Calculated properties

Q: What does r2SCAN+rVV10 give for Cs$_{3}$Sn$_{2}$Br$_{4}$Cl$_{3}$ (space group Immm)?
A: The b-axis hole mass m$_{h}$,b is 0.099 m_e and the hole effective mass along [100] is 0.15 m_e.

Task: estimate the DFT-r2SCAN result for Eu5Cr2O12 (space group C2/m).
Answer: principal EFG component V$_{zz}$ at the Cr site 1.02 ×10²¹ V/m², η of the EFG at Cr 0.39, absolute value of eQV_zz/h at the chromium nucleus 3.72 MHz and highest Cr NQR frequency 1.90 MHz

Task: estimate the DFT-r2SCAN result for AlCm$_{3}$S$_{6}$ (space group Cmc2$_{1}$).
Answer: ΔH$_{f}$ -2.03 eV per atom

Q: What does DFT-HSE06 give for MnGa$_{2}$Cl$_{8}$ (space group C2/m)?
A: The calculated energy band gap is 4.95 eV.

Task: estimate the DFT-r2SCAN result for Y2Rh5AgB2 (space group P4/mbm).
Answer: absolute value of eQV_zz/h at the boron nucleus 0.451 MHz and highest B NQR frequency 0.237 MHz

Task: estimate the r2SCAN+U result for LiMn3(HSeO3)6(SeO3)2 (space group R-3).
Answer: bulk modulus B$_{0}$ 37 GPa

Task: estimate the DFT-r2SCAN result for RhRuO$_{4}$ (space group Cmmm).
Answer: density of states at the Fermi energy 0.24 per eV per atom

Q: What does DFT-r2SCAN give for Sc$_{6}$Ge$_{2}$As$_{3}$Te (space group C2/m)?
A: The reflectivity at 450 nm is 43 %, the reflectivity at 550 nm is 39 %, the reflectivity at 633 nm is 40 % and the reflectivity at 650 nm is 40 %.

Task: estimate the DFT-r2SCAN result for Zr$_{2}$Ir$_{3}$Al (space group P6$_{3}$/mmc).
Answer: width of the energy range where the principal components of Re ε differ in sign 0.00 eV and interband ε$_{2}$ averaged over 800–2500 nm 43

Q: What does r2SCAN shifted to the HSE06 gap give for alpha-strontium cyanamide (space group Pnma)?
A: The long-wavelength refractive index is 1.79, the high-frequency dielectric constant ε$_{∞}$ is 3.22, the real part of the complex refractive index at 589 nm is 1.83, the optical anisotropy Δn in the long-wavelength limit is 0.389, the birefringence value (Δn) at λ = 589 nm is 0.423 and the Abbe number V$_{d}$ is 34.

Q: What does DFT-r2SCAN give for Ti$_{2}$NbGa$_{2}$ (space group P4/mbm)?
A: The bulk resistivity times mean free path along the axis where the product is largest is 18.7 ×10⁻¹⁶ Ω m².

Task: estimate the DFT-r2SCAN result for YAlCO (space group R-3m).
Answer: electron band mass 0.43 m_e

Task: estimate the DFT-r2SCAN result for Ni$_{2}$PtAl$_{3}$ (space group P$\bar{3}$m1) (remark: metallic, and in good metals electrons carry most of the heat).
Answer: bulk/shear modulus ratio 3.04, longitudinal speed of sound 5.58 km/s, transverse speed of sound 2.67 km/s, average speed of sound 3.00 km/s, Debye temp. 383 K and minimum phonon thermal conductivity 1.1 W/(m·K)

Task: estimate the DFT-HSE06 result for Ni$_{6}$OF$_{11}$ (space group Cm).
Answer: calculated energy band gap 2.92 eV

Q: What does r2SCAN+rVV10 give for Cm(NO$_{3}$)(OH)$_{2}$ (space group P2$_{1}$)?
A: The net magnetisation is 0.00 μB per formula unit.

Q: What does DFT-r2SCAN give for Ta5Ga2Sb (space group Fmmm)?
A: The unscreened plasma frequency is 2.95 eV, the square root of the mean-square Fermi velocity is 3.34 ×10⁵ m/s, the λ × ρ$_{0}$ is 20.1 ×10⁻¹⁶ Ω m², the lowest plasma frequency ω$_{p}$ is 2.48 eV, the max. plasma freq. is 3.55 eV and the ρλ product along the best axis is 14.7 ×10⁻¹⁶ Ω m².

Task: estimate the r2SCAN+U shifted to the HSE06 gap result for AcNiOsO$_{6}$ (space group P312).
Answer: calculated blueshift of the absorption onset from the bandgap 0.13 eV, direct absorption edge (α = 10 μm⁻¹) 1.51 eV, direct-transition absorption coefficient α(589 nm) 4.7 per μm and ideal solar cell efficiency for a 0.5 μm thick absorber with direct absorption only 28.8 %

Task: estimate the DFT-r2SCAN result for Mg$_{2}$Ni$_{3}$Ir (space group R$\bar{3}$m).
Answer: total magnetic moment per atom 0.08 μB/atom

Measurements on RbH2AsO4 (tetragonal I, I-42d) find a refractive index of 1.52 (at 546 nm, along c, 298 K).
Q: What does r2SCAN shifted to the HSE06 gap give for RbH2AsO4 (space group Fdd2)?
A: The long-wavelength refractive index is 1.56, the high-frequency dielectric constant ε$_{∞}$ is 2.43, the real part of the complex refractive index at 589 nm is 1.57, the optical anisotropy Δn in the long-wavelength limit is 0.052, the birefringence value (Δn) at λ = 589 nm is 0.054 and the Abbe number V$_{d}$ is 62.

Q: What does DFT-r2SCAN give for K$_{3}$LiIrO$_{4}$ (space group C2/c)?
A: The valence-band separation E$_{v1}$ − E$_{v2}$ within the VBM spin channel is 0.00 eV.

Task: estimate the r2SCAN+rVV10 result for C$_{15}$H$_{12}$N$_{2}$OS (space group P$\bar{1}$).
Answer: hole mass 8° off the a-axis 2.1 m_e and m*$_{h}$ (13° off [1$\bar{1}$1]) 4.2 m_e

Q: What does r2SCAN shifted to the HSE06 gap give for BaCoN (space group Pnma)?
A: The calculated blueshift of the absorption onset from the bandgap is 0.09 eV, the direct absorption edge (α = 10 μm⁻¹) is 1.71 eV, the direct-transition absorption coefficient α(589 nm) is 26 per μm and the ideal solar cell efficiency for a 0.5 μm thick absorber with direct absorption only is 27.8 %.

Task: estimate the r2SCAN+U result for V2MoO6 (space group P42/mnm).
Answer: V magnetic moment 1.13 μ_B and Mo magnetic moment 0.85 μ_B

When Al2Se3 (phase not stated) is measured, the cohesive energy is 3.93 eV per atom (heats of formation). When Al2Se3 (α) is measured, the density is 3.91 g/cm³.
Q: What does r2SCAN+rVV10 give for aluminum selenide (space group I4$_{1}$md)?
A: The energy above the convex hull is 25 meV/atom, the crystal binding energy relative to isolated atoms is 4.09 eV per atom and the density is 3.55 g cm⁻³.